Calculated properties

We ran HSE06 hybrid DFT on a Fe2Sb3(10-11) slab [R-3c] (5.2 Å thin film) and found that its electronic density of states near the Fermi level (within about 0.2 eV) is 0.304 states/eV per atom, its near-EF spin polarization is 6.08 % and its maximum local spin moment is 3.016 μ_B. We ran HSE06 hybrid DFT on a neutral Ga vacancy (V_Ga) in Ga2AgSc8 [C2/m] (33-atom supercell, referenced to the pure elements) (remark: doubtful: it includes the strain energy of another functional's geometry) and found that its formation energy is 1.4 eV. We ran MS-PBEl on substitutional Ba on the Rb site (Ba_Rb) in PdRb2H6 [Fm-3m] (sublattice concentration 1/8) (remark: doubtful) and found that its total spin magnetic moment of the cell is 0.105 μ_B and its maximum local spin moment is 0.005 μ_B. When substitutional Si on the In site (Si_In) (site 2 of 2) in In3AgTi12 [P4/mmm] (sublattice concentration 1/6) is calculated with r²SCAN+SOC (remark: doubtful: it includes the strain energy of another functional's geometry), the substitutional energy is -1.1 eV. We ran DFT-LDA on zinc-blende MgSe [F-43m] and found that its average electron effective mass is 0.17 m0. When a (11-20) thin film of HgGeS (~9 Å thick, outermost Ge replaced by Si) is calculated with HSE06 hybrid DFT, the computed Eg^dir is 1.305 eV. When substitutional Sc on the Zr site (Sc_Zr) in Cu4ZrMg3 [R-3m] (sublattice concentration 1/4) is calculated with DFT (PBEsol), the electronic density of states near the Fermi level (within about 0.4 eV) is 0.446 states/eV per atom. We ran r2SCAN meta-GGA on a Bi2Pd4Sr(100) slab [P42/mnm] (12.3 Å thin film) and found that its WF is 3.4 eV. We ran r2SCAN meta-GGA on a neutral H interstitial in YScTa2O8 [P2] (24-atom cell, from the pure elements) and found that its formation energy is 2.1 eV. When substitutional N on the C site (N_C) in Al2CO (aluminium monoxycarbide) [P-4m2] (sublattice concentration 1/8) is calculated with r2SCAN meta-GGA, the length of lattice vector a is 3.238 Å, the c-axis length is 4.210 Å, the average distance from the impurity site to the 4 nearest atoms is 1.907 Å and the ΔV_atom/V_atom is -0.509 %. We ran HSE03 on a neutral Bi vacancy (V_Bi) in BiPt2Sb [P-6m2] (simulation box of 32 atoms) and found that its electronic density of states near the Fermi level (within about 0.4 eV) is 0.453 states/eV per atom. When a SnMgSr2(110) slab [Fm-3m] (8.5 Å thin film) is calculated with r²SCAN+D3(BJ)-ATM (remark: doubtful), the WF is 3.2 eV.